We ran HSE on the point defect Ta_W in intermetallic Nb4W2RuCu (R-3m, no. 166) (1 out of 8) and found that its mean density of states in a window of roughly ±0.4 eV centred on EF is 0.423 states/eV per atom.
When the neutral point defect Ga_P (site 1 of 4) in GaAl5P4As2 (P3m1, no. 156) (supercell of 36 atoms) is calculated with HSE (remark: doubtful: the moment doesn't fit the electron count, so bands are partly filled on this k-mesh), the calculated widest DOS gap near the Fermi level EF is 0.704 eV, the calculated HOMO-LUMO energy gap ΔEHL is 0.000 eV, the total spin magnetic moment of the cell is 1 μ_B and the largest on-site spin moment is 0.167 μ_B.
When a (010)-oriented surface of intermetallic W5Ag3 (Immm, no. 71) (11.3-Å-thick slab) is calculated with HSE, the calculated band-gap energy is 0.00 eV.
We ran r²SCAN on the point defect Cd_Sn (10-fold site) in intermetallic Pt2Sn3 (P6_3/mmc, no. 194) (with 16.7% cadmium) and found that its mean density of states in a window of roughly ±0.4 eV centred on EF is 0.295 states/eV per atom.